Computed values

Pt interface diffusion at the Cu(111) ∥ β-Si3N4(0001) CSL interface, matched at 9:1 surface cells, rotated by 0°, Si3N4 strained by -0.3% and -0.3%; DFT (PBEsol) (remark: the same calculation in r2SCAN missed its lab check; an idealized interface); substitutional platinum energy relative to the most stable platinum state there: 0.00 eV; energy of the Pt_Cu–V_Cu pair relative to the most stable Pt state there: 0.80 eV; E(Pt interstitial or interstitialcy) − E(most stable Pt state there): 0.42 eV